First-principles data

crystal & space group & functional & result \\
\hline
Mg₃Pd₄Sn & I4/mmm, #139 & DFT (r2SCAN) & number of electrons in occupied 4d states per Pd atom 9.6; mean energy of the filled palladium 4d states measured from the Fermi level -3.30 eV; number of electrons in occupied 5s states per Sn atom 1.4; mean energy of the filled tin 5s states measured from the Fermi level -8.23 eV; number of electrons in occupied 5p states per Sn atom 3.2; mean energy of the filled tin 5p states measured from the Fermi level -3.71 eV \\
Ta₂O₅ & Pbam, #55 & DFT (r2SCAN) & number of electrons in occupied 5d states per Ta atom 2.3; tantalum 5d band centre (filled states only, valence band top at zero) -3.71 eV; number of electrons in occupied 2p states per O atom 4.9; oxygen 2p band centre (filled states only, valence band top at zero) -2.51 eV \\
Ca₆In₂NS & Fm3̄m, #225 & r2SCAN+rVV10 & number of electrons in occupied 3p states per S atom 5.4; sulfur 3p band centre (filled states only, valence band top at zero) -3.97 eV \\
C22H24O6S2 & P-1 & r2SCAN+rVV10 & number of electrons in occupied 2p states per C atom 2.7; carbon 2p band centre (filled states only, valence band top at zero) -5.31 eV; number of electrons in occupied 1s states per H atom 0.7; hydrogen 1s band centre (filled states only, valence band top at zero) -5.64 eV; number of electrons in occupied 2p states per O atom 4.3; oxygen 2p band centre (filled states only, valence band top at zero) -4.65 eV \\
Ta₄FeSi₃ & I4/mcm, #140 & DFT (r2SCAN) & number of electrons in occupied 5d states per Ta atom 4.2; mean energy of the filled tantalum 5d states measured from the Fermi level -2.79 eV; number of electrons in occupied 3d states per Fe atom 6.8; mean energy of the filled iron 3d states measured from the Fermi level -2.88 eV; number of electrons in occupied 3p states per Si atom 3.0; mean energy of the filled silicon 3p states measured from the Fermi level -4.23 eV \\
C₈H₇N₃O₃S & P1̄, #2 & r2SCAN+rVV10 & number of electrons in occupied 2p states per C atom 2.8; carbon 2p band centre (filled states only, valence band top at zero) -4.45 eV; number of electrons in occupied 1s states per H atom 0.7; hydrogen 1s band centre (filled states only, valence band top at zero) -4.98 eV; number of electrons in occupied 2p states per O atom 4.7; oxygen 2p band centre (filled states only, valence band top at zero) -3.46 eV \\
CaFe4(PO4)4 & P-1 & r2SCAN+U & number of electrons in occupied 3d states per Fe atom 5.9; iron 3d band centre (filled states only, valence band top at zero) -5.16 eV; number of electrons in occupied 3p states per P atom 1.0; phosphorus 3p band centre (filled states only, valence band top at zero) -6.72 eV; number of electrons in occupied 2p states per O atom 5.1; oxygen 2p band centre (filled states only, valence band top at zero) -4.50 eV \\
Au₃(AsF₆)₂F₆ & P2₁/c, #14 & r2SCAN+rVV10 & number of electrons in occupied 5d states per Au atom 8.8; gold 5d band centre (filled states only, valence band top at zero) -2.83 eV; number of electrons in occupied 4s states per As atom 0.6; arsenic 4s band centre (filled states only, valence band top at zero) -10.07 eV; number of electrons in occupied 4p states per As atom 0.9; arsenic 4p band centre (filled states only, valence band top at zero) -6.16 eV \\
AcCoIrO6 & P312 & r2SCAN+U & number of electrons in occupied 5d states per Ir atom 6.1; iridium 5d band centre (filled states only, valence band top at zero) -4.91 eV; number of electrons in occupied 2p states per O atom 4.8; oxygen 2p band centre (filled states only, valence band top at zero) -3.35 eV \\
V₄SnC₂S & P6̄m2, #187 & DFT (r2SCAN) & number of electrons in occupied 3d states per V atom 3.9; mean energy of the filled vanadium 3d states measured from the Fermi level -2.86 eV; number of electrons in occupied 5s states per Sn atom 1.4; mean energy of the filled tin 5s states measured from the Fermi level -7.86 eV; number of electrons in occupied 5p states per Sn atom 2.8; mean energy of the filled tin 5p states measured from the Fermi level -3.93 eV \\
C₂₄H₂₄CuN₆O₁₄S₂ & P1̄, #2 & r2SCAN+rVV10 & number of electrons in occupied 2p states per C atom 2.4; carbon 2p band centre (filled states only, valence band top at zero) -5.63 eV; number of electrons in occupied 2p states per O atom 4.6; oxygen 2p band centre (filled states only, valence band top at zero) -4.36 eV; number of electrons in occupied 3p states per S atom 3.9; sulfur 3p band centre (filled states only, valence band top at zero) -3.89 eV \\
EuHf(PO₄)₂ & C2/m, #12 & DFT (r2SCAN) & number of electrons in occupied 3p states per P atom 1.0; phosphorus 3p band centre (filled states only, valence band top at zero) -9.42 eV; number of electrons in occupied 2p states per O atom 4.7; oxygen 2p band centre (filled states only, valence band top at zero) -7.00 eV \\
YMgRhIn₃ & Pmma, #51 & DFT (r2SCAN) & number of electrons in occupied 5p states per In atom 2.4; mean energy of the filled indium 5p states measured from the Fermi level -2.80 eV \\
ScZrPt₄Ga₂ & P6̄m2, #187 & DFT (r2SCAN) & number of electrons in occupied 3d states per Sc atom 1.7; mean energy of the filled scandium 3d states measured from the Fermi level -2.49 eV; number of electrons in occupied 4d states per Zr atom 2.8; mean energy of the filled zirconium 4d states measured from the Fermi level -2.89 eV; number of electrons in occupied 5d states per Pt atom 8.9; mean energy of the filled platinum 5d states measured from the Fermi level -3.73 eV \\
CrSbTe & P213 & DFT (r2SCAN) & number of electrons in occupied 3d states per Cr atom 4.9; chromium 3d band centre (filled states only, valence band top at zero) -1.69 eV; number of electrons in occupied 5s states per Sb atom 1.7; antimony 5s band centre (filled states only, valence band top at zero) -8.58 eV; number of electrons in occupied 5p states per Sb atom 3.5; antimony 5p band centre (filled states only, valence band top at zero) -2.09 eV \\
Rb₃HTe & Pm3̄m, #221 & r2SCAN+rVV10 & number of electrons in occupied 4p states per Rb atom 6.0; rubidium 4p band centre (filled states only, valence band top at zero) -11.10 eV; number of electrons in occupied 1s states per H atom 1.7; hydrogen 1s band centre (filled states only, valence band top at zero) -1.17 eV; number of electrons in occupied 5s states per Te atom 1.8; tellurium 5s band centre (filled states only, valence band top at zero) -8.82 eV \\